Calculated properties

triclinic Th$_{2}$Pt$_{3}$PdSe$_{8}$ (P-1, No. 2); r2SCAN+rVV10; E$_{f}$ -1.03 eV atom⁻¹
monoclinic PtFeKO$_{4}$ (P2$_{1}$/m, No. 11); r2SCAN+U; volume per atom 14.5 Å³/atom
Li2CuSb (P63/mmc), (0001) surface; r2SCAN meta-GGA; surface energy per unit area 0.35 J/m²
orthorhombic Ga$_{4}$CdAs$_{2}$Se$_{4}$ (C222, No. 21); r2SCAN+rVV10; shear modulus G 27 GPa; Young's modulus E 68 GPa
triclinic Bi$_{3}$NaS$_{5}$ (P-1, No. 2); r2SCAN+rVV10; bulk elastic modulus 39 GPa
orthorhombic CuNiCoFe (Pmmm, No. 47); r2SCAN meta-GGA; calculated band gap E$_{g}$ 0.00 eV
orthorhombic HgS (Pnma, No. 62); HSE06 with spin-orbit coupling where it matters, over all directions; m$_{e}$* 0.38 mₑ; vs measured: HgS (β, F-43m): electron mass 0.028 m_e
tetragonal CrBe$_{2}$Te$_{3}$ (P4$_{2}$/mmc, No. 131); r2SCAN meta-GGA; magnetic moment 0.00 μ_B/atom
tetragonal Sn$_{4}$CuMn (P4/mcc, No. 124); r2SCAN meta-GGA; magnetic moment 0.00 μ_B/atom
orthorhombic Hf$_{2}$MgLuN$_{4}$ (Imma, No. 74), wavelength: 633, thickness: 10; PBEsol, from the optical spectrum; Drude plasma energy ħω_p 5.00 eV
orthorhombic Al$_{4}$GaMg (Cmcm, No. 63); r2SCAN, from the optical spectrum; Drude plasma energy ħω_p 8.33 eV
(1 1 1)-oriented monoclinic SOF$_{2}$ surface (Cm, No. 8); r2SCAN+rVV10 (remark: perhaps lowered by a distortion); surface energy per unit area 0.17 J/m²